Simulation summary

r²SCAN+rVV10 predicts that Fm-3m CsH(111) on Immm RbO(011), fit 3 has an ideal work of separation of 0.290 J m⁻², a shortest nearest-neighbor distance across the interface of 2.74 Å and an interfacial dipole energy of 0.222 eV.
r²SCAN+rVV10 gives the orthorhombic YSi(001)/cubic TiN(100) interface an ideal work of separation of 1.13 J m⁻², a shortest nearest-neighbor distance across the interface of 2.06 Å and a ΔΦ (YSi relative to TiN) of 0.367 eV.
r²SCAN+rVV10 predicts that the cubic MgRh₂O₄(111)/hexagonal MoTe₂(0001) interface has an ideal work of separation of 1.05 J m⁻², a shortest nearest-neighbor distance across the interface of 2.54 Å and an interfacial dipole energy of -0.632 eV.
r²SCAN+rVV10 predicts that the cubic LaMg₂(110)/rhombohedral PtCoO₂(011̄2) interface has an ideal work of separation of 3.17 J m⁻², a shortest nearest-neighbor distance across the interface of 2.00 Å and a ΔΦ (LaMg₂ relative to PtCoO₂) of -1.88 eV.